DFT results

When an O atom (bonded to 4 In at 2.10 to 2.33 Å) in amorphous InGaZnO4 of low density (5.53 g/cm³) (defect-free, quenched sample 8) is calculated with r²SCAN (remark: such values missed their lab check; a learned potential made the glass), the ¹⁷O quadrupolar coupling constant C_Q is 2.14 MHz and the electric field gradient asymmetry parameter is 0.64.